Computed values

Within HSE06, a neutral N interstitial in Hf5CrN6 in P2/m (24-atom cell) (remark: doubtful: the result may have an error that comes from the set-up or the analysis) is found to have a maximum atom-resolved spin moment of 2.154 Bohr magnetons. Within PBEsol+SOC, the CeNi₂Ge₂(100) surface in I4/mmm, tetragonal (4.1 Å film) is found to have an electronic DOS in a window of about ±0.2 eV centered on the Fermi energy of 2.096 states/eV per atom, a maximum atom-resolved spin moment of 0.508 Bohr magnetons and a largest orbital moment magnitude on any atom of 0.408 Bohr magnetons. YMn₂B₂ in I4/mmm, tetragonal was studied in PBEsol, where its K0 equals 115 GPa. Within r²SCAN, Ta₃Mo in Imma, orthorhombic is found to have an average volume per atom of 17.4 Å³/atom.